Ca5MnN5 (Pbcm, No. 57) by r2SCAN shifted to the HSE06 gap → a-axis refractive index at 589 nm 2.72, index of refraction for b-polarized light (589 nm) 2.76, refractive index along the c axis at 589 nm 2.58
Na2Ga2Te3S (C2) by r2SCAN+rVV10 shifted to the HSE06 gap → RI at 589 nm (vibration direction 4° from a) 2.61, index of refraction for b-polarized light (589 nm) 2.71, refractive index at 589 nm approximately along c* 2.77
Cs3Bi2F9 (P321) by r2SCAN shifted to the HSE06 gap + spin-orbit coupling → real part of the refractive index at 589 nm with the electric field perpendicular to c 1.58, refractive index along the c axis at 589 nm 1.56
BiBrHgO2 (P2_1/m, No. 11) by r2SCAN+rVV10 shifted to the HSE06 gap → 589 nm refractive index for polarization 50° off the c-axis 2.35, index of refraction for b-polarized light (589 nm) 2.37, RI at 589 nm (vibration direction 39° from a) 2.46
In2O3 (R-3) by r2SCAN shifted to the HSE06 gap → real part of the refractive index at 589 nm with the electric field perpendicular to c 2.07, refractive index along the c axis at 589 nm 2.00; vs lab value: In2O3 (Ia-3): refractive index = 1.95 (at 1250 nm); In2O3 (cubic, Tl2O3 type, Ia-3): refractive index = 2.08 (at 589.3 nm)
Mo2Te6W (P-6m2, No. 187) by r2SCAN shifted to the HSE06 gap + spin-orbit coupling → real part of the refractive index at 589 nm with the electric field perpendicular to c 4.95, refractive index along the c axis at 589 nm 3.76
C19H14N2O4 (P-1, No. 2) by r2SCAN+rVV10 shifted to the HSE06 gap → 589 nm refractive index for polarization 43° off the c-axis 1.56, RI at 589 nm (vibration direction 44° from a) 2.12, 589 nm refractive index for polarization 47° off the c-axis 3.24
Gd2(C3H2O6)3·6H2O (R32, No. 155) by r2SCAN+rVV10 shifted to the HSE06 gap → real part of the refractive index at 589 nm with the electric field perpendicular to c 1.58, refractive index along the c axis at 589 nm 1.54
As6Ca3Sc2U (C2/m, No. 12) by r2SCAN shifted to the HSE06 gap + spin-orbit coupling → refractive index n for 589 nm light polarised normal to (001) 3.98, index of refraction for b-polarized light (589 nm) 4.32, a-axis refractive index at 589 nm 4.40
Cl7Fe2Na2 (P2_1, No. 4) by r2SCAN+U+rVV10 shifted to the HSE06 gap → RI at 589 nm (vibration direction 38° from a) 1.77, index of refraction for b-polarized light (589 nm) 1.78, 589 nm refractive index for polarization 32° off the c-axis 1.81
YbMnF7 (P21) by r2SCAN+U shifted to the HSE06 gap → RI at 589 nm (vibration direction 6° from a) 1.57, index of refraction for b-polarized light (589 nm) 1.58, refractive index at 589 nm approximately along c* 1.59
NaSn2 (C2/m, No. 12) by r2SCAN shifted to the HSE06 gap → index of refraction for b-polarized light (589 nm) 3.39, RI at 589 nm (vibration direction 5° from a) 4.60, refractive index at 589 nm approximately along c* 4.27
Ag3CuIn4Te8 (P-4) by r2SCAN+rVV10 shifted to the HSE06 gap → real part of the refractive index at 589 nm with the electric field perpendicular to c 3.79, refractive index along the c axis at 589 nm 3.73
Br4CaCsK (I4mm, No. 107) by r2SCAN+rVV10 shifted to the HSE06 gap → real part of the refractive index at 589 nm with the electric field perpendicular to c 1.69, refractive index along the c axis at 589 nm 1.70
Ag2KNa3P2 (Pm, No. 6) by r2SCAN shifted to the HSE06 gap → 589 nm refractive index for polarization 36° off the c-axis 2.84, index of refraction for b-polarized light (589 nm) 4.42, RI at 589 nm (vibration direction 48° from a) 3.64
FeCO3 (C2/c) by r2SCAN+U shifted to the HSE06 gap → refractive index n for 589 nm light polarised normal to (001) 1.67, index of refraction for b-polarized light (589 nm) 1.90, a-axis refractive index at 589 nm 1.91; vs lab value: FeCO3 (siderite, R-3c): refractive index = 1.875 (at 589 nm, in the basal plane, natural mineral)